amorphous InGaZnO4 of low density (4.75 g/cm³), O atom (neighbours Zn at 1.86 Å (which has 3 O), Zn at 1.90 Å (4 O), In at 2.16 Å (6 O); 2.95 Å from the defect) at an O vacancy holding one H (charge -1; as H on metal; the missing O was bonded to 1 In and 2 Ga; nearest metals Ga at 1.6 Å, Ga at 1.8 Å, In at 2.3 Å, Zn at 3.2 Å and Zn at 3.2 Å) by LAK ΔSCF on r2SCAN geometries (remark: not checked against measurements; a learned potential made the glass; metals trap two of the electrons, and in HSE06 such forms are almost never as stable as charge +1; without the cell's charged background, about 0.2 eV higher per unit of positive charge) → core-level O 1s binding-energy shift (relative to its element's mean in the defect-free film) -0.60 eV
α-cristobalite SiO2(101) with 4.9 Q³ silanols/nm², O atom (in C2H6InO3; bonded to 2 O) of the adsorbed product of the step O-InMe2* + O3 → O-InMe(OOOMe)* (earlier: InMe3 binds at O-H and loses Me as CH4), coverage 0.61 per nm² by HSE06 ΔSCF on r2SCAN+rVV10 geometries (remark: not checked against measurements; the product may have lower forms) → core-level O 1s binding-energy shift (relative to O bonded to 2 O in gaseous O3) -6.98 eV
amorphous In2O3, O atom (neighbours In at 2.04 Å (which has 6 O), In at 2.05 Å (5 O), In at 2.09 Å (5 O); 2.89 Å from the defect) at an O vacancy holding one H (charge +1; as H on metal; the missing O was bonded to 4 In; nearest metals In at 1.8 Å, In at 2.6 Å, In at 2.6 Å, In at 3.6 Å and In at 3.6 Å) by LAK ΔSCF on r2SCAN geometries (remark: not checked against measurements; a learned potential made the glass; includes a lasting rearrangement of the glass; without the cell's charged background, about 0.2 eV higher per unit of positive charge) → core-level O 1s binding-energy shift (relative to its element's mean in the defect-free film) -0.40 eV
amorphous In-Ga-Zn-O (In:Ga:Zn = 10:1:1), O atom (neighbours Zn at 2.02 Å (which has 4 O), In at 2.15 Å (5 O), In at 2.17 Å (5 O), In at 2.22 Å (6 O); H at 2.26 Å; 2.26 Å from the defect) at interstitial H (charge -1; as H on metal; nearest metals In at 1.7 Å, In at 2.2 Å, Zn at 2.3 Å, Zn at 3.4 Å and In at 3.5 Å) by LAK ΔSCF on r2SCAN geometries (remark: not checked against measurements; a learned potential made the glass; usually not the lowest form at this charge; includes a lasting rearrangement of the glass; without the cell's charged background, about 0.2 eV higher per unit of positive charge) → core-level O 1s binding-energy shift (relative to its element's mean in the defect-free film) 0.45 eV
SiO2 on (110) silicon, O atom (bonded to 2 Si at 1.61 Å with an angle of 152°; 2.2 Å from the defect's centre; 2.2 Å into the amorphous SiO2 from the interface) at an O vacancy (charge 0; 0.2 Å into the amorphous SiO2 from the interface) in a stack by r2SCAN ΔSCF on HSE06 geometries (remark: atoms' shifts narrowly missed their lab check; one small model of the interface) → core-level O 1s binding-energy shift (relative to the mean line inside the amorphous SiO2 without the defect) -0.34 eV